At the r²SCAN level, a Ba dopant on a Ti site in lithium niobate-type MgTiO<sub>3</sub> (1/14 substitution) shows a net spin magnetisation per cell of 2 μ_B and a largest local spin magnetic moment μ<sub>spin</sub> of 0.410 μ_B.